Calculations on an O atom (bonded to 1 In and 2 Ga at 1.90 to 2.13 Å) in amorphous In-Ga-O with In:Ga = 1:1 (defect-free, quenched sample 5) with r2SCAN with semicore states (remark: such values missed their lab check; a learned potential made the glass) yield a ¹⁷O quadrupolar coupling constant C_Q of 3.90 MHz.
Calculations on an O atom (bonded to 2 In and 2 Zn; 3.63 Å from the defect) at an O vacancy (charge +2; the missing O was bonded to 4 Zn; nearest metals Zn at 2.0 Å, Zn at 2.4 Å, Zn at 2.8 Å, Zn at 2.8 Å and Zn at 3.1 Å) in amorphous In-Zn oxide (In:Zn = 1:2) with HSE06 on r2SCAN geometries (remark: such values missed their lab check; a learned potential made the glass; includes a lasting rearrangement of the glass) yield a ¹⁷O quadrupolar coupling constant C_Q of 1.31 MHz.